hexagonal Ti2Cu3Al (space group P63/mmc, No. 194), Sn at the Al position (Sn(Al)), substituted fraction x = 1/6 / r2SCAN / unit cell dimension a: 4.960 angstrom / c: 7.934 angstrom / average distance from the impurity site to the 6 nearest atoms: 2.559 angstrom / volumetric strain based on volume per atom: 1.312 %
monoclinic Li2TaO3 (space group C2/m, No. 12) / r2SCAN / unit cell dimension a: 5.231 angstrom / cell parameter along the b axis: 8.788 angstrom / c: 5.238 angstrom